Compound  Symmetry  Method  Theoretical maximum solar cell efficiency for a film 30 nm thick [%]
Rb<sub>3</sub>Mo<sub>2</sub>Br<sub>9</sub>  P6<sub>3</sub>/mmc, No. 194  an independent-particle absorption spectrum (r2SCAN+U+rVV10)  0.4